Simulation summary

[RPBE//r2SCAN+rVV10] otherwise clean AlAs(001)-c(4×4)β, reaction CH3* → CH3(g) (desorption of a radical) at a surface As atom, a neighbouring As bears nothing, the dimer is the middle one of its block, 1.28 nm² cell (remark: not checked against measurements): reaction energy for desorption = 0.95 eV
[r2SCAN+rVV10] InP (110) surface, otherwise clean, reaction Cl* → Cl(g) (desorption of a radical) at a surface In atom, nothing adsorbed on one neighboring P, simulation cell of 1.47 nm² (remark: not checked against measurements): reaction energy for desorption = 2.53 eV